DFT results

crystal	case	method	remark	C_Q (e²qQ/h) of ¹⁷O [MHz]
amorphous InGaZnO4 of low density (4.75 g/cm³)	O atom (bonded to 2 In and 1 Zn; 3.11 Å from the defect) at an O vacancy (charge 0; the missing O was bonded to 2 In and 1 Ga; nearest metals In at 1.7 Å, Ga at 1.7 Å, In at 1.8 Å, Zn at 3.4 Å and In at 3.8 Å)	LAK on r2SCAN geometries	such values missed their lab check; a learned potential made the glass; the sign means little, as η is near 1	3.90